Computed values

With hybrid DFT (HSE06), we obtain for RhPt2Sn2 (space group P-3m1) a ΔEf of -0.47 eV/atom.
With rVV10, we obtain for AsC2P3V4 (space group Pm, No. 6) a ΔEf of -0.34 eV/atom.
With DFT (r2SCAN), we obtain for AsHfN (space group P4/nmm, No. 129) a ΔEf of -1.25 eV/atom.
Calculations on AuMgNNi2 (space group P4/mmm, No. 123) with DFT (LDA) (remark: doubtful: it includes the strain energy of another functional's geometry) yield a ΔEf of -0.35 eV/atom.
With DFT (PBEsol), we obtain for ordered Mg0.5Cd0.5Se0.5Te0.5 (space group Cc, No. 9) a ΔEf of -0.74 eV/atom.
Calculations on Zr4Fe2Ni2Bi3Sb (space group C2) with r²SCAN+rVV10 yield a ΔEf of -0.45 eV/atom.
Calculations on CGe5Si2 (space group P3m1) with hybrid DFT (HSE06) (remark: doubtful: it includes the strain energy of another functional's geometry) yield a ΔEf of 0.35 eV/atom.
Calculations on Al3Ge (space group Pm-3m) with DFT (LDA) yield a ΔEf of 0.10 eV/atom.
Calculations on ordered Ga0.8Al0.2P (space group I-4, No. 82) with DFT (r2SCAN) yield a ΔEf of -0.57 eV/atom.
With PET-OMat-S (machine-learned potential), we obtain for AgPtAs (space group F-43m) a ΔEf of 0.02 eV/atom.
With SevenNet-l3i5 (machine-learned potential), we obtain for CuLaLu2 (space group P4mm, No. 99) a ΔEf of -0.12 eV/atom.
With PET-OMAD-S+D3(BJ) (machine-learned potential), we obtain for Au3CuI4 (space group P-43m, No. 215) a ΔEf of -0.08 eV/atom.